Rh in Fm-3m, adsorbed atomic H on the (111) surface, unreconstructed, with the B step (close-packed, with a triangular microfacet), on the vicinal (332) surface with terraces 12.3 Å wide, one H per 8.0 Å of step, with H at the step, in an hcp hollow, bonded to 1 Rh of the step's edge and 2 Rh of the terrace by DFT-PBEsol => height h above the ideal (unrelaxed) step edge 0.96 Å, Δx from the unrelaxed step edge (+x towards the lower terrace) -1.60 Å, minimum H-Rh distance 1.84 Å
Ir in Fm-3m, O atom adsorption on the (111) surface, unreconstructed, with the B step (close-packed, with a triangular microfacet), on the vicinal (332) surface with terraces 12.5 Å wide, one O per 8.1 Å of step, with O at the step, in an fcc hollow, bonded to 2 Ir of the terrace and 1 Ir of the step's foot by DFT-PBEsol => height h above the ideal (unrelaxed) step edge -0.89 Å, Δx from the unrelaxed step edge (+x towards the lower terrace) 2.50 Å, minimum O-Ir distance 2.04 Å
TiN in Fm-3m, O atom adsorption on the (100) surface, unreconstructed, with the step along [010], on the vicinal (501) surface with terraces 10.5 Å wide, one O per 8.4 Å of step, with O at the step, bonded to 1 N of the terrace, 1 Ti of the step's foot and 1 Ti of the terrace by DFT-PBEsol => height h above the ideal (unrelaxed) step edge -0.86 Å, Δx from the unrelaxed step edge (+x towards the lower terrace) 3.69 Å, minimum O-N distance 1.46 Å